{"compound": "tetragonal Ge1 Mn1 Sc1", "space_group": "I4/mmm", "method": "GGA-PBEsol", "formation enthalpy [eV atom⁻¹]": -0.57}
{"compound": "orthorhombic Ag1 Co3 Cu3", "space_group": "Imm2", "method": "GGA-PBEsol", "formation enthalpy [eV atom⁻¹]": 0.19}
{"compound": "orthorhombic F5 Hf2 O1", "space_group": "Immm", "method": "WC", "formation enthalpy [eV atom⁻¹]": -3.69}
{"compound": "trigonal S4 Te2 Zr3", "space_group": "P-3m1", "method": "r²SCAN+rVV10", "remark": "doubtful: it includes the strain energy of another functional's geometry", "formation enthalpy [eV atom⁻¹]": -1.58}
{"compound": "hexagonal Pt1 Se8 Ta2 W1", "space_group": "P-6m2", "method": "r²SCAN+D3(BJ)", "formation enthalpy [eV atom⁻¹]": -0.58}
{"compound": "tetragonal Ag1 Au1 Ge1 Te4 Zn1", "space_group": "I-4", "method": "GGA-PBEsol", "formation enthalpy [eV atom⁻¹]": -0.09}
{"compound": "Mg2HgCdTe4", "space_group": "P3m1", "method": "mBEEF", "formation enthalpy [eV atom⁻¹]": -0.71}
{"compound": "trigonal Co6 Ni1 Sn2 Ta2", "space_group": "P3m1", "method": "GGA-PBEsol", "formation enthalpy [eV atom⁻¹]": -0.02}
{"compound": "UAsS", "space_group": "I4/mmm", "method": "GGA-PBEsol", "formation enthalpy [eV atom⁻¹]": -1.10}
{"compound": "cubic Ba2 Ir1 O6 Sr1", "space_group": "Fm-3m", "method": "DFT-LDA", "remark": "doubtful: it includes the strain energy of another functional's geometry", "formation enthalpy [eV atom⁻¹]": -2.38}
{"compound": "beta-KrF₂", "space_group": "P4₂/mnm", "experiment": "KrF2 (solid): formation enthalpy 15.5 kJ/mol (298 K)", "method": "r²SCAN", "remark": "doubtful: it includes the strain energy of another functional's geometry", "formation enthalpy [eV atom⁻¹]": -0.05}
{"compound": "trigonal Ag3 C6 Fe1 N6", "space_group": "P-31m", "method": "mBEEF", "remark": "doubtful: it includes the strain energy of another functional's geometry", "formation enthalpy [eV atom⁻¹]": 0.33}